Within r2SCAN, K3MoF6 (potassium hexafluoromolybdate(III)) (Fm-3m, No. 225) is found to have a magnetization M of 0.30 μB/atom.
Within r2SCAN, FeVSbO6 (P4_2nm, No. 102) is found to have a magnetization M of 0.44 μB/atom.
CdCoCl4 (C2/m) (+2.4% biaxial strain in the (100) plane) was studied in rev-vdW-DF2, where its magnetization M equals 0.50 μB/atom.
When unstrained Fe0.4Ni0.6 (alloy, Fm-3m) is measured, the saturation moment per atom is 1.45 μB. Fe2Ni3 (R-3m, No. 166) ((0001) in-plane biaxial strain of +1.5%, no out-of-plane cell relaxation) was studied in PBEsol, where its magnetization M equals 1.37 μB/atom.
Within LDA, CoAl2 (P-3m1, No. 164) (under 4 GPa pressure) is found to have a magnetization M of 0.05 μB/atom.
EuGeN2 (P3m1, No. 156) ((0001)-plane biaxial strain: -2%) was studied in PBEsol, where its magnetization M equals 1.68 μB/atom.
Fe2CoNi5 (Pmmm, No. 47) ((100)-plane biaxial strain: -1.6%) was studied in PBEsol, where its magnetization M equals 1.28 μB/atom.
MnO (P42/mmc) was studied in PBE (remark: not the ground state), where its magnetization M equals 1.74 μB/atom.